Crystal  Space group  System  Method  Result
AlKTe2  I-42d  -  r2SCAN+rVV10  ΔEf -0.91 eV atom⁻¹
orthorhombic NdCoO3  Pnma  (112) surface, no spin  r2SCAN  specific surface energy 1.59 J m⁻²
CoZn3  P63/mmc  (11-20) surface  r2SCAN+rVV10  E_vac − EF 4.44 eV
B2C6Tl  P6/mmm  -  r2SCAN  volume per atom 14.2 Å3/atom